First-principles data

At the r²SCAN+rVV10 shifted to the HSE06 gap level, AgInSiSe4 (space group I-4) shows an ordinary refractive index at 589 nm of 2.92 and a refractive index at 589 nm for light polarized along c of 2.88.

At the r²SCAN+rVV10 shifted to the HSE06 gap level, Cs3Rb(SeO3)2 (space group P-3m1) shows an ordinary refractive index at 589 nm of 1.74 and a refractive index at 589 nm for light polarized along c of 1.66.

At the r²SCAN+rVV10 shifted to the HSE06 gap level, ordered PuBr0.5Cl2.5 (space group Pm) shows a real part of the refractive index at 589 nm with the electric field 8° off the a axis of 1.94, a n(589 nm) nearly ⊥ ab of 1.95 and a refractive index n for 589 nm light polarised nearly perpendicular to (010) of 1.98.

According to r²SCAN+U shifted to the HSE06 gap, LiNiSnO4 (space group Imma) has an index of refraction along a at a wavelength of 589 nm of 2.46, a b-axis refractive index at 589 nm of 2.36 and a refractive index at 589 nm for light polarized along c of 2.28.

At the r²SCAN shifted to the HSE06 gap level, BaRhTeO6 (space group P312) shows an ordinary refractive index at 589 nm of 2.66 and a refractive index at 589 nm for light polarized along c of 2.07.

According to r²SCAN+rVV10 shifted to the HSE06 gap, Cs3AuH4 (space group Imm2) has an index of refraction along a at a wavelength of 589 nm of 2.39, a b-axis refractive index at 589 nm of 2.17 and a refractive index at 589 nm for light polarized along c of 2.38.

According to r²SCAN shifted to the HSE06 gap, MnPaP2N6 (space group C2/c) has a real part of the refractive index at 589 nm with the electric field 16° off the a axis of 2.58, a b-axis refractive index at 589 nm of 2.65 and a principal index of refraction at λ = 589 nm with vibration direction 34° from c of 2.93.

At the r²SCAN shifted to the HSE06 gap level, AgV2O6 (space group C2/c) shows a real part of the refractive index at 589 nm with the electric field 21° off the a axis of 2.08, a b-axis refractive index at 589 nm of 2.26 and a principal index of refraction at λ = 589 nm with vibration direction 45° from c of 2.47.

According to r²SCAN+rVV10 shifted to the HSE06 gap, C11H13CuN5O4 (space group P-1) has a principal index of refraction at λ = 589 nm with vibration direction 41° from c of 1.58, a principal index of refraction at λ = 589 nm with vibration direction 54° from c of 1.81 and a real part of the refractive index at 589 nm with the electric field 32° off the a axis of 1.85.

At the r²SCAN+rVV10 shifted to the HSE06 gap level, K2ZrI4Cl2 (space group C2/m) shows a real part of the refractive index at 589 nm with the electric field 29° off the a axis of 2.03, a principal index of refraction at λ = 589 nm with vibration direction 10° from c of 2.24 and a b-axis refractive index at 589 nm of 2.26.

At the r²SCAN shifted to the HSE06 gap level, K2Rh3S4 (space group Fmmm) shows an index of refraction along a at a wavelength of 589 nm of 3.29, a b-axis refractive index at 589 nm of 3.29 and a refractive index at 589 nm for light polarized along c of 2.54.

At the r²SCAN+rVV10 shifted to the HSE06 gap level, C6H12N2O2S (space group P-1) shows a real part of the refractive index at 589 nm with the electric field 35° off the a axis of 1.63, a principal index of refraction at λ = 589 nm with vibration direction 23° from c of 1.75 and a refractive index at 589 nm for light polarized at 45° to b of 1.84.

At the r²SCAN+U shifted to the HSE06 gap level, CoTeO4 (space group P21/c) shows a principal index of refraction at λ = 589 nm with vibration direction 16° from c of 2.16, a b-axis refractive index at 589 nm of 2.19 and a real part of the refractive index at 589 nm with the electric field 38° off the a axis of 2.28.

According to r²SCAN+U+rVV10 shifted to the HSE06 gap, K2AgVCl6 (space group I4/m) has an ordinary refractive index at 589 nm of 1.99 and a refractive index at 589 nm for light polarized along c of 1.84.

According to r²SCAN+rVV10 shifted to the HSE06 gap, C20H14S2 (space group P-1) has a refractive index at 589 nm for light polarized at 31° to b of 1.84, a principal index of refraction at λ = 589 nm with vibration direction 33° from c of 1.96 and a real part of the refractive index at 589 nm with the electric field 55° off the a axis of 2.16.

At the r²SCAN+U shifted to the HSE06 gap level, NiTi4(PO4)6 (space group R-3) shows an ordinary refractive index at 589 nm of 1.89 and a refractive index at 589 nm for light polarized along c of 1.87.

According to r²SCAN+U+rVV10 shifted to the HSE06 gap, KBiMn2Cl8 (space group P-1) has a refractive index at 589 nm for light polarized at 43° to b of 1.92, a principal index of refraction at λ = 589 nm with vibration direction 33° from c of 1.95 and a refractive index at 589 nm for light polarized at 48° to b of 1.97.

At the r²SCAN+rVV10 shifted to the HSE06 gap level, CsPaCl14 (space group P1) shows a principal index of refraction at λ = 589 nm with vibration direction 30° from c of 1.95, a refractive index at 589 nm for light polarized at 24° to b of 2.17 and a real part of the refractive index at 589 nm with the electric field 44° off the a axis of 2.50.

According to r²SCAN shifted to the HSE06 gap, BaMg2V2O8 (space group R-3) has an ordinary refractive index at 589 nm of 1.97 and a refractive index at 589 nm for light polarized along c of 2.02.

In experiments on In2O3 (Ia-3), the refractive index is 1.958 and the refractive index is 2.043 (single crystal, at 800 nm). At the r²SCAN shifted to the HSE06 gap level, In2O3 (space group Pbcn) shows an index of refraction along a at a wavelength of 589 nm of 2.13, a b-axis refractive index at 589 nm of 2.14 and a refractive index at 589 nm for light polarized along c of 2.14.

At the r²SCAN+rVV10 shifted to the HSE06 gap level, Ba6RhN2Br3 (space group C2/m) shows a n(589 nm) nearly ⊥ ab of 2.91, a b-axis refractive index at 589 nm of 3.46 and a real part of the refractive index at 589 nm with the electric field 10° off the a axis of 3.50.

At the r²SCAN+U+rVV10 shifted to the HSE06 gap level, TiBr3 (space group P-1) shows a principal index of refraction at λ = 589 nm with vibration direction 54° from c of 2.09, a refractive index at 589 nm for light polarized at 30° to b of 2.19 and a real part of the refractive index at 589 nm with the electric field 26° off the a axis of 2.35.

At the r²SCAN shifted to the HSE06 gap level, Sr22Nb10O47 (space group P1) shows a principal index of refraction at λ = 589 nm with vibration direction 17° from c of 1.95, a refractive index at 589 nm for light polarized at 13° to b of 1.96 and a real part of the refractive index at 589 nm with the electric field 25° off the a axis of 1.98.

At the r²SCAN+rVV10 shifted to the HSE06 gap level, K3PaSn2Te6 (space group C2/m) shows a n(589 nm, E ⊥ ab) of 2.79, an index of refraction along a at a wavelength of 589 nm of 4.03 and a b-axis refractive index at 589 nm of 4.07.